Computed values

MgPt5Sn (#123)
functional: LAK
formation energy from the elements: -0.52 eV per atom

YScGa6 (#123)
functional: LDA
remark: doubtful: it includes the strain energy of another functional's geometry
formation energy from the elements: -0.58 eV per atom

Mn2HfZr2S8 (#12)
functional: r2SCAN
formation energy from the elements: -1.57 eV per atom

AlB6N7 (#146)
functional: PBEsol
formation energy from the elements: -1.24 eV per atom